Calculated properties

According to r2SCAN with spin-orbit coupling, ordered Mg0.5Cd0.5SnO3 (R3, no. 146) has a r2SCAN+SOC band gap of 2.53 eV.

According to r2SCAN with spin-orbit coupling, rubidium lead bromide (P4/mbm, no. 127) has a r2SCAN+SOC band gap of 1.21 eV.

According to r2SCAN with spin-orbit coupling, TlGeI2Cl (Pc, no. 7) has a r2SCAN+SOC band gap of 1.10 eV.

At the r2SCAN with spin-orbit coupling level, Pb2InS2I (R3m, no. 160) shows a r2SCAN+SOC band gap of 0.45 eV.